Calculated properties

At the PBEsol on HSE06 geometries level, a substitutional tantalum impurity in Si-I (charge 0, spin 1/2, about D2d symmetry, nucleus: Si with 4 Si at 2.35 to 2.36 Å, 5.98 Å from the atom with the most spin, mean of 8 alike) (remark: the isotropic part lacks core polarization) shows an isotropic HFCC of ²⁹Si of -0.36 MHz and a ²⁹Si anisotropic hyperfine parameter b (with A∥ = a + 2b) of -0.42 MHz.